Calculated properties

## C2H2* → 2 CH* on Al/Sc-terminated Al3Sc(111)
rev-vdW-DF2 results
remark: this method missed its lab check
energy barrier for the surface reaction from the adsorbed initial state: 1.06 eV
transition-state energy referenced to the vapour-phase reactant: -1.29 eV

## HfO2 on GaAs(110), As atom (bonded to 3 Ga at 2.45 to 2.51 Å; 0.6 Å into the GaAs from the interface) in a stack
HSE06 ΔSCF results
remark: atoms' shifts narrowly missed their lab check; one small model of the interface
ΔEB(As 3d) referenced to the average line position inside the GaAs: -0.23 eV